Computed values

| Formula | Case | Theory | Remark | Result |
|---|---|---|---|---|
| HfO$_{2}$($\bar{1}$11) (monoclinic, hydroxylated, 2.3 terminal OH nm⁻² + 2.3 bridging OH nm⁻²) | C atom (bonded to O and Co; C-O 1.16 Å, C-Co 1.73 Å) of intact adsorbed Co(CO)3(NO), 0.76 nm⁻² coverage | r²SCAN ΔSCF on r²SCAN+rVV10 geometries | its lab check passed, but had no case like this; a bond of the surface opens; less sure, as electrons probably drifted into a level that the hole pulls down | core-level C 1s binding energy (from the vacuum level of the adsorbate-free surface, calibrated to one measured line) 292.05 eV |
| pristine β-Si$_{3}$N$_{4}$(0001) | C atom (bonded to H, O and 2 C; one of 4 alike) of intact adsorbed Ti(OiPr)4, 0.67 nm⁻² coverage | PBEsol ΔSCF on r²SCAN+rVV10 geometries | its lab check passed, but had no case like this; the surface is metastable, as it has a lower form | core-level C 1s binding energy (from the vacuum level of the adsorbate-free surface, calibrated to one measured line) 292.41 eV |
| clean C54-TiSi$_{2}$(001) | C atom (bonded to 3 H and N; one of 8 alike) of intact adsorbed Zr(NMe2)4, 0.64 nm⁻² coverage | RPBE ΔSCF on r²SCAN+rVV10 geometries | its lab check passed, but had no case like this; the thin slab distorts; the surface is metastable, as it has a lower form; a bond of the surface opens | core-level C 1s binding energy (from the Fermi level, calibrated to one measured line) 285.85 eV |
| bare monoclinic ZrO2(-111) | C atom (bonded to 2 H, C and Zn, and to Zr of the surface) of intact adsorbed ZnEt2, coverage 0.75 per nm² | HSE06 ΔSCF on r²SCAN+rVV10 geometries | its lab check passed, but had no case like this | core-level C 1s binding energy (from the vacuum level of the adsorbate-free surface, calibrated to one measured line) 288.56 eV |
| α-quartz SiO$_{2}$(10$\bar{1}$0) bearing 7.6 vicinal Si-OH per nm² | C atom (in C2H6Al; bonded to 3 H and Al; one of 2 alike) of the adsorbed product of the step O-H* + AlMe3 → O-AlMe2* + CH4, 0.76 nm⁻² coverage | r²SCAN ΔSCF on r²SCAN+rVV10 geometries | its lab check passed, but had no case like this; the product may have lower forms | core-level C 1s binding energy (from the vacuum level of the adsorbate-free surface, calibrated to one measured line) 288.57 eV |
| Ru(0001), with a full layer of H in fcc hollows | C atom (in C8H22N2Si; bonded to 3 C and N; C-C 1.52 to 1.53 Å, C-N 1.54 Å) of reacted SiH2(NHtBu)2 (turned into C8H23N2Si (with H from the slab, on Ru)), coverage 0.63 per nm² | r²SCAN ΔSCF on r²SCAN+rVV10 geometries | its lab check passed, but had no case like this; other products may be lower; the hole is probably overscreened in this small cell; a charge-transfer final state, so the main line may lie higher | core-level C 1s binding energy (from the Fermi level, calibrated to one measured line) 287.28 eV |
| bare Si(111), with adatoms and rest atoms (2×2) | C atom (bonded to 3 H and O) of intact adsorbed MeOH, coverage 0.65 per nm² | PBEsol ΔSCF on r²SCAN+rVV10 geometries | the real surface's full reconstruction is left out; less sure, as electrons probably drifted into a level that the hole pulls down | core-level C 1s binding energy (from the vacuum level of the adsorbate-free surface, calibrated to one measured line) 292.38 eV |
| bare r-TiO$_{2}$(110) (rutile phase) | C atom (in C6H18HfN3; bonded to 3 H and N; one of 6 alike) of reacted Hf(NMe2)4 (split into C6H18HfN3 (on O and Ti) and C2H6N (on Ti)), 0.87 nm⁻² coverage | r²SCAN ΔSCF on r²SCAN+rVV10 geometries | its lab check passed, but had no case like this; other products may be lower | core-level C 1s binding energy (from the vacuum level of the adsorbate-free surface, calibrated to one measured line) 291.05 eV |
| clean Ir(111) | C atom (in C2H5Ga; bonded to 2 H, C and Ga) of reacted GaEt3 (split into C2H5Ga (on Ir) and 2 × C2H5 (on Ir)), 0.98 nm⁻² coverage | RPBE ΔSCF on r²SCAN+rVV10 geometries | its lab check passed, but had no case like this; other products may be lower | core-level C 1s binding energy (from the Fermi level, calibrated to one measured line) 283.75 eV |
| (1$\bar{1}$02) face of alpha-phase Al$_{2}$O$_{3}$, hydroxylated to 4.1 terminally bound and 4.1 bridge-bonded OH per nm² | C atom (bonded to 3 H and C) of intact adsorbed acetic acid, 0.82 nm⁻² coverage | PBEsol ΔSCF on r²SCAN+rVV10 geometries | a bond of the surface opens | core-level C 1s binding energy (from the vacuum level of the adsorbate-free surface, calibrated to one measured line) 289.96 eV |
| bare Si0.5Ge0.5(100), with buckled dimers (p(2×2)) | C atom (bonded to H and 2 C; C-C 1.37 to 1.43 Å) of intact adsorbed Ru(EtCp)2, coverage 0.82 per nm² | PBEsol ΔSCF on r²SCAN+rVV10 geometries | its lab check passed, but had no case like this; one random arrangement of the alloy; partly dissociated, with a bond stretched by over 18%; less sure, as electrons probably drifted into a level that the hole pulls down | core-level C 1s binding energy (from the vacuum level of the adsorbate-free surface, calibrated to one measured line) 289.13 eV |
| bare Mo(110) | C atom (bonded to 3 H and F) of intact adsorbed CH3F, coverage 0.89 per nm² | RPBE ΔSCF on r²SCAN+rVV10 geometries | its lab check passed, but had no case like this | core-level C 1s binding energy (from the Fermi level, calibrated to one measured line) 286.91 eV |
| clean W(110) | C atom (in C2H5; bonded to 2 H and C, and to 3 W of the surface; one of 2 alike) of the adsorbed product of the step ZnEt* → Zn* + Et* (earlier: ZnEt2 dissociates at its bond to Et), 0.88 nm⁻² coverage | r²SCAN ΔSCF on r²SCAN+rVV10 geometries | its lab check passed, but had no case like this; the product may have lower forms | core-level C 1s binding energy (from the Fermi level, calibrated to one measured line) 284.84 eV |
| hydroxylated wurtzite ZnO(10-10), with 3.0 terminal OH, 3.0 bridging OH and 3.0 H2O per nm² | C atom (in C5HF6O2; bonded to 3 F and C; one of 2 alike) of reacted hexafluoroacetylacetone (enol) (split into C5HF6O2 (on Zn) and H (on O)), coverage 0.75 per nm² | r²SCAN ΔSCF on r²SCAN+rVV10 geometries | its lab check passed, but had no case like this; other products may be lower | core-level C 1s binding energy (from the vacuum level of the adsorbate-free surface, calibrated to one measured line) 297.30 eV |